When GeO6SnZn2 (R3, rhombohedral) is calculated with DFT-PBE, the a is 5.223 Å, the c-axis lattice parameter is 13.77 Å, the volumetric mass density is 6.403 g cm⁻³, the mean NN distance is 1.968 Å, the d_min(Zn–first shell) is 2.006 Å and the maximum distance from Zn to its first-shell neighbors is 2.025 Å.
When Y6ScInN8 (yttrium scandium indium nitride) (R-3m, rhombohedral) is calculated with DFT-PBEsol, the a is 3.395 Å, the c-axis lattice parameter is 65.74 Å, the volumetric mass density is 6.113 g cm⁻³, the mean NN distance is 2.382 Å, the d_min(Y–first shell) is 2.371 Å and the maximum distance from Y to its first-shell neighbors is 2.418 Å.